DFT results

| compound | symmetry | system | functional | lattice strain perpendicular to the (001) planes [%] |
|---|---|---|---|---|
| anatase (TiO₂) | - | under biaxial strain of -3% in the (001) plane | PBEsol | 5.104 |
| tetragonal PbTiO3 | P4mm | +1.6% biaxial strain in the (001) plane | PBEsol | -3.403 |
| Li4SrN2 | I41/amd | -0.5% biaxial strain in the (001) plane | PBEsol | 0.215 |
| tetragonal SrZrO3 | I4/mcm | +1.2% biaxial strain in the (001) plane | PBEsol | -0.600 |
| RuPd₂NiGe₂ | P4̄m2, #115 | under biaxial strain of +1% in the (001) plane | PBEsol | -1.076 |
| Ba2ScNbO6 | P4/mmm | -3% biaxial strain in the (001) plane | PBEsol | 2.063 |
| Fe2PdNi | P4/mmm | +3% biaxial strain in the (001) plane | PBEsol | -2.987 |
| ordered Ta₂.₅Nb₀.₅Sb | P4̄m2, #115 | under biaxial strain of +1% in the (001) plane | r2SCAN | -0.549 |